Computed values

At the r²SCAN level, Ta5Mn (space group Cmmm, no. 65) shows a density of states N(E) averaged over approximately E_F ± 0.2 eV of 0.973 states/eV per atom.